First-principles data

formula & symmetry & system & theory & remark & result \\
\hline
carborundum (SiC) & P63mc & V substituting for Si at the 90° Si-core basal Shockley partial, 4H polytype, Burgers vector 1/3⟨1-100⟩, line along ⟨11-20⟩, glide plane (0001), core structure: glide set, with the single-period reconstruction, one defect per 12.3 Å of line & HSE06 on r2SCAN geometries & the same calculation in r2SCAN missed its lab check in Si & dislocation binding energy of the defect with charge 0, positive if attractive 0.97 eV; dislocation binding energy of the defect with charge +1, positive if attractive 0.83 eV; dislocation binding energy of the defect with charge -1, positive if attractive 0.96 eV \\
non-crystalline Ga-Zn oxide of metal composition Ga:Zn = 2:1 & - & O atom (neighbours Ga at 1.86 Å (which has 4 O), Ga at 1.86 Å (4 O), Ga at 2.04 Å (5 O)), no defects, quench #7, broadening = 1 eV, energy calibrated to expt. ZnO peak & r2SCAN with half a core hole & not checked against measurements; a learned potential made the glass & O K-edge absorption cross section at the 1st of 2 peaks 1.22 Mb; O K-edge absorption cross section at the 2nd of 2 peaks 0.96 Mb \\
O vacancy with added F near the amorphous ZrO2/amorphous Al2O3 interface & - & in the amorphous Al2O3, 0.1 Å away from interface 1 & TASK & one site in one model; one charge is only metastable; the glass itself may hold the carrier; the defect moves or rebonds away from this site; includes a wider rearrangement of the stack; involves a charge at which the stack's own anions bond to each other; the same calculation in HSE06 missed its lab check & thermodynamic transition level ε(+3/+1) relative to the valence band maximum of amorphous ZrO2 -0.23 eV \\
Al(Me-amd)I2 adsorbed on Al/Sc-terminated Al3Sc(111) & - & Me-amd: N,N'-dimethylacetamidinate & optB88-vdW//rev-vdW-DF2 & the same calculation in rev-vdW-DF2 missed its lab check on binding energies; an adsorbate has partly split; some starts fell apart, so it may be short-lived & harmonic Gibbs free energy of adsorption at 10 Pa and 400 °C 0.00 eV \\
C2H6 adsorbed on hydroxylated bixbyite In2O3(111), with 3.4 bridging OH per nm² & - & coverage 0.56 per nm², intact & ωB97M-V//r2SCAN+rVV10 & not checked against measurements & adsorbate binding energy Eb (more negative = stronger binding) -0.40 eV \\
amorphous InGaZnO4 (cooled at 270 K/ps) & - & In atom (with a share of the trapped electrons; neighbours O at 2.10, 2.13, 2.26 and 2.47 Å; nearest metal In at 2.75 Å; 2.95 Å from the defect) at interstitial H (charge -1; as a hydroxyl; nearest metals Zn at 2.3 Å, Zn at 2.4 Å, In at 3.0 Å, Ga at 3.0 Å and In at 3.0 Å) & LAK on r2SCAN geometries & such values missed their lab check, which had only other elements; a learned potential made the glass; metals trap two of the electrons, and in HSE06 such forms are almost never as stable as charge +1 & ¹¹⁵In NMR quadrupolar coupling parameter C_Q -360 MHz; asymmetry ηQ of the quadrupole coupling tensor 0.62 \\
amorphous indium gallium zinc oxide with an atomic ratio of In:Ga:Zn = 2:1:3 & - & O atom (bonded to 4 Zn; 2.96 Å from the defect) at interstitial H (charge -1; as H on metal; nearest metals Zn at 1.7 Å, Zn at 1.8 Å, Zn at 1.9 Å, Ga at 3.5 Å and In at 3.5 Å) & r²SCAN & not checked against measurements; a learned potential made the glass; usually not the lowest form at this charge; includes a lasting rearrangement of the glass; without the cell's charged background, about 0.2 eV higher per unit of positive charge; with the core hole its sign may differ & O 1s XPS binding energy shift (initial-state approximation) referenced to the mean of all O sites in the defect-free film 0.15 eV; initial-state ΔBE(O 1s) vs. the same atom without the defect 0.21 eV \\
beta-Si3N4 & P63/m & Hf on Si's site next to interstitial O, net spin 1 μB at charge -1 and 0 μB at charge -2, in a metastable form at charge -2 & HISS & one charge is never the lowest (negative U) & generalised configuration coordinate offset ΔQ between the -1 and -2 charge states 2.93 amu^½ Å; largest single-atom relaxation between charge states -1 and -2 0.28 Å \\
bare GaAs(110) surface & - & surface As atom (bonded to 3 Ga, and to Si of the adsorbate; 0.4 Å below the adsorbate-free surface's top heavy atom) beside reacted SiHCl3 (split into Cl2HSi (on As) and Cl (on Ga)), coverage = 0.74/nm2 & r2SCAN ΔSCF on r2SCAN+rVV10 geometries & its lab check passed, but had no case like this; other products may be lower & binding energy offset of the arsenic 3d5/2 photoemission peak from the substrate's own peak 0.52 eV; As 3d5/2 initial-state shift vs. the substrate line 0.26 eV; As 3d5/2 core-level shift from the substrate line (final-state part only) 0.26 eV \\
*CH3CH2I → *CH2CH2I + *H on CH2CHCH2*-precovered Ir(111), 2.9 CH2CHCH2* nm⁻² & - & surface cell area 1.03 nm² & harmonic transition-state theory on RPBE//rev-vdW-DF2 & the layer rearranges into a higher form than its reference, and a lower one may exist; any barrier to entering the layer is left out; further bonds break past the saddle & log₁₀ of the reaction probability per gas-surface collision at 300 °C, without blocking by the layer -17.0 \\
Ru & P63/mmc & Ta-O pair (Ta on Ru's site and interstitial O), 96-site supercell, 2.76 Å apart, sharing 3 host neighbours, O beside 4 Ru & RPBE on rescaled r2SCAN geometries & not checked against measurements; may not be converged with the k-mesh & pair binding energy (positive when binding is favorable) -0.028 eV \\
gas-phase formation of SiF4 and CH4 from SiF3CH3 and HF by protonolysis & - & - & transition-state theory with Eckart tunneling on PBE0-D3(BJ)//ωB97X-D3(BJ) & the same calculation in ωB97M-V missed its lab check on rates & log10 rate constant (cm3 molecule-1 s-1, 100 °C, high-P limit) -33.0; log10 rate constant (cm3 molecule-1 s-1, 200 °C, high-P limit) -28.9; log10 rate constant (cm3 molecule-1 s-1, 300 °C, high-P limit) -26.2; log10 rate constant (cm3 molecule-1 s-1, 400 °C, high-P limit) -24.2 \\
α-cristobalite SiO2(101) surface with 4.9 single silanol groups/nm² & - & reaction O-InMe2* + tBuOH → O-InMe(OtBu)* + CH4 (co-reactant's ligand exchange; following O-H* + InMe3 → O-InMe2* + CH4; the grafted In is bonded to one O and one OH of the surface), 1.63 nm² supercell & HSE06-D3(BJ)//r2SCAN+rVV10 & - & position of the reacted slab's lowest empty electronic state relative to E_vac after release of any product gas -1.18 eV \\
m-zirconium(IV) oxide & - & Au_Zr, charge -1, atom: O with 1 Au at 1.96 Å and 2 Zr at 2.05 to 2.22 Å, 2.0 Å from the defect & r²SCAN & - & ground-state Bader charge of O -1.11 e; Δq_Bader(O) relative to the pristine bulk 0.19 e \\
non-crystalline In-Ga oxide of metal composition In:Ga = 2:1 & - & Ga atom (bonded to 4 O; 3.67 Å from the defect) at interstitial H (charge -1; as H on metal; nearest metals In at 1.7 Å, In at 2.7 Å, In at 2.9 Å, In at 3.3 Å and In at 3.4 Å) & LAK on r2SCAN geometries & such values missed their lab check; a learned potential made the glass; usually not the lowest form at this charge; includes a lasting rearrangement of the glass & nuclear quadrupole coupling constant C_Q of ⁷¹Ga 15.6 MHz \\
(111) CaF2 & - & reaction Ca(HCOO)* + F* + HCOOH(g) → Ca(HCOO)2* + HF(g) at a top Ca atom (originally bonded to 7 F), 1.52 nm² surface cell & ωB97M-V//r2SCAN+rVV10 & not checked against measurements & reaction energy for uptake of the ligand 0.09 eV \\
C on O's site with added H near the interface of amorphous HfO2 on amorphous In3GaZn2O8 & - & 2.5 Å into the amorphous In3GaZn2O8 from interface 1 & HSE & one site in one model; the passivant doesn't stay bonded at the defect; its depth differs with its charge & net spin magnetic moment in charge state +3 0.00 μB \\
(111) BaF2 & - & reaction Ba* + 2 F* + 2 HI(g) → Ba vacancy + BaI2(g) + 2 HF(g) at a top Ba atom (originally bonded to 7 F), 1.48 nm² surface cell & RPBE//r2SCAN+rVV10 & r2SCAN+rVV10 missed its lab check on which materials etch & overall reaction energy per removed atom 3.79 eV \\
vanadium(III) nitride (VN) & P-6m2 & Nb_V & PBEsol on r2SCAN geometries & not checked against measurements & solution energy of Nb relative to bulk Nb and bulk V 0.72 eV \\
Sr adatom on free-standing 1H-MoSe2 monolayer with a MoSe_3 vacancy cut from the upper face, one Mo removed with three of its Se neighbours & - & at the first-order saddle point of the penetration path & r2SCAN+rVV10 & - & energy cost of deforming the sheet 1.96 eV \\
tungsten monocarbide (WC) & P-6m2 & Sb impurity, chemical potentials bounded by the elemental phases or spontaneous vacancy formation, competing compounds not considered & optB86b-vdW on r2SCAN geometries & not checked against measurements & W-rich equilibrium activation enthalpy of interstitial diffusion, with its most stable site as the zero of energy 10.81 eV; C-rich equilibrium activation enthalpy of interstitial diffusion, with its most stable site as the zero of energy 11.30 eV \\
2H-MoS2 (P63/mmc) with N on 2.08% of the S sites (7.7×10²⁰ cm⁻³) & - & bulk layered crystal, periodic array of neutral dopants, at the undoped r2SCAN+rVV10 lattice, no spin-orbit coupling & HSE06 on r2SCAN+rVV10 geometries & not checked against measurements; its carriers are neither clearly free nor bound & normalized valence-band group velocity (to the undoped band), corrected for dopant-superlattice folding, at the one-hole-per-dopant level 0.90; spectral weight kept by the valence band after unfolding, at the nominal EF for one hole per dopant 50 %; valence-band weight on N at the depth one hole per dopant would empty the band to 12 %; valence-band character on the replaced host atom in the undoped crystal at the one-hole-per-dopant Fermi level 0.7 % \\
wurtzite aluminium nitride & - & nearest-neighbor V_Al–Mg_Al pair, charge -1, spin 3/2, about Cs symmetry, nucleus: Al with 4 N at 1.83 to 1.90 Å, 1.83 Å from the atom with the most spin, mean of 2 alike & r2SCAN on HSE06 geometries & the isotropic part lacks core polarization & isotropic hyperfine parameter a for ²⁷Al -9.63 MHz; axial part b of the aluminum-27 hyperfine interaction (A∥ = A_iso + 2b) 0.45 MHz \\
*CH3CH(CH3)OH → *CH3CH(CH3)O + *H on CO*-precovered Mo(110), 10.7 CO* nm⁻² & - & surface cell area 1.12 nm² & harmonic transition-state theory on RPBE//rev-vdW-DF2 & may be too fast, as any rise to the separated fragments isn't counted; the reactant is unbound in this method, so this means little & log10(k1/s⁻¹), forward step, T = 200 °C -15.3; log10(k1/s⁻¹), forward step, T = 300 °C -10.8; log10(k1/s⁻¹), forward step, T = 400 °C -7.7 \\
Al2O3/Si(001) interface & - & O vacancy (charge 0; 4.3 Å into the amorphous Al2O3 from the interface; nearest its centre are Al at 1.5 Å, Al at 1.6 Å and Al at 1.8 Å) in a stack & PBEsol on HSE06 geometries & atoms' shifts narrowly missed their lab check; one small model of the interface & defect-induced O 1s BE shift in the initial-state approximation (one atom, 2.9 Å from the defect center) 0.13 eV; defect-induced Al 2p BE shift in the initial-state approximation (one atom, 2.9 Å from the defect center) -0.05 eV; initial-state ΔBE(O 1s) due to the defect (single atom, lower ΔBE of 2 site types 3.0 Å from defect center) -0.16 eV; initial-state O 1s core-level shift (CLS) in binding energy due to the defect for a single atom at 3.0 Å from its centre (higher in value of 2 inequivalent sites there) 0.09 eV; defect-induced Al 2p BE shift in the initial-state approximation (one atom, 3.1 Å from the defect center) 0.05 eV; initial-state ΔBE(O 1s) due to the defect (single atom, lower ΔBE of 2 site types 3.3 Å from defect center) -0.14 eV \\
hydroxylated monoclinic-phase HfO2(-111) at 2.3 terminal plus 2.3 bridging OH per nm² & - & reaction O-H* + SiBr4 → O-SiBr3* + HBr (first ligand exchange), 1.31 nm² supercell & transition-state theory on r2SCAN+rVV10 & this method missed its lab check on barriers; a higher saddle may lie on the way; a lower path may exist & decadic logarithm of the rate of passage over the barrier (s⁻¹ per empty site) starting from gas at 1 Torr and 400 °C 2.2; log10 of the first-order rate constant in s⁻¹ for barrier crossing from the adsorbed state at 100 °C -5.1; log10 of the first-order rate constant in s⁻¹ for barrier crossing from the adsorbed state at 200 °C -1.2; log10 of the first-order rate constant in s⁻¹ for barrier crossing from the adsorbed state at 300 °C 1.4; log10 of the first-order rate constant in s⁻¹ for barrier crossing from the adsorbed state at 400 °C 3.2 \\
bond-breaking step AlH(CH3)2* → AlH(CH3)* + CH3* on Al/Ni-terminated NiAl(110) with a pre-adsorbed iPr-dad layer of 1.2 nm⁻² & - & 1.64 nm² cell, iPr-dad: 1,4-diisopropyl-1,4-diazabutadiene & rev-vdW-DF2 & - & stretched Al-C bond length in the TS geometry (bond breaking) 2.96 Å; ν_imag of the transition state (magnitude, slab frozen) 64 cm^-1; q_Bader(ads) at the TS -0.09 e; ZPVE correction to the forward barrier height -0.01 eV \\
amorphous indium gallium zinc oxide with an atomic ratio of In:Ga:Zn = 1:2:1 & - & O atom (neighbours Ga at 1.83 Å (which has 5 O), Ga at 1.89 Å (5 O), Zn at 1.98 Å (4 O); 2.36 Å from the defect) at an O vacancy with one H 2.3 Å away (charge -1; as H on metal; the missing O was bonded to 1 In, 2 Ga and 1 Zn; the metals nearest to the vacant site are Ga at 1.6 Å, In at 1.7 Å, Ga at 2.5 Å, Zn at 2.6 Å and In at 3.7 Å) & r²SCAN & not checked against measurements; a learned potential made the glass; metals trap two of the electrons, and in HSE06 such forms are almost never as stable as charge +1; without the cell's charged background, about 0.2 eV higher per unit of positive charge; with the core hole its sign may differ & O 1s XPS binding energy shift (initial-state approximation) referenced to the mean of all O sites in the defect-free film -0.49 eV; initial-state ΔBE(O 1s) vs. the same atom without the defect -0.71 eV \\
rutile germanium(IV) oxide & - & Fe_Ge, charge +1, spin 3/2, about D2h symmetry, nucleus: O with 3 Ge at 1.88 to 1.91 Å, 3.92 Å from the atom with the most spin, mean of 8 alike & r2SCAN on HSE06 geometries & - & e²qQ/h for ¹⁷O 7.81 MHz; spin-up minus spin-down electron count in the atom's Voronoi cell 0.004 electrons \\
short-circuited Ru(0001)/Pca2_1-Hf0.5Zr0.5O2(111)/Ru(0001) heterostructure & - & 6 cation planes thick, ordered alloy, hcp Ru strained to fit the film, abrupt single-domain model, polarization counted from cubic fluorite, with Pt in place of the metal of the electrode's first plane at its top interface, at the top electrode & LDA on r2SCAN+rVV10 geometries & the same calculation in r2SCAN+rVV10 missed its lab check; includes any change in the interface's bonding & change in electron barrier height on polarisation reversal (pointing away from the electrode minus towards it) 0.22 eV \\
gallium mononitride (GaN) & P63mc & beryllium on the gallium sublattice at a threading edge dislocation with b = 1/3⟨11-20⟩, Burgers vector 1/3⟨11-20⟩, line along [0001], glide plane (1-100), core structure: 5/7 ring, one defect per 10.4 Å of line & r²SCAN & this method missed its lab check in Si & binding energy to the dislocation (positive = attractive) at a Fermi level 1.14 eV above the VBM 1.80 eV; binding energy to the dislocation (positive = attractive) at a Fermi level 1.99 eV above the VBM 1.05 eV \\
peroxyacetic acid/HF oxidation of the Ge-Ge bond in Ge(OH)3-GeH3, a cluster model of germanium, in water & - & stepwise oxidation mechanism, with 3 additional explicit waters, etchant as a preformed complex at 1 M & ωB97M-V/SMD//B3LYP-D4 & this method missed its lab check; ωB97M-V's barriers for Ge and SiGe are far above those from measured etch rates & gas-phase electronic term ΔE‡_gas of the Gibbs energy of activation at 25 °C 21.5 kJ mol⁻¹; continuum solvation contribution to the Gibbs energy of activation at 25 °C 5.1 kJ mol⁻¹; zero-point correction to the Gibbs free energy barrier at 25 °C 10.7 kJ mol⁻¹; thermal enthalpy contribution to the Gibbs free energy of activation at 25 °C -1.0 kJ mol⁻¹; entropy term (-TΔS) of the free energy barrier at 25 °C 59.3 kJ mol⁻¹ \\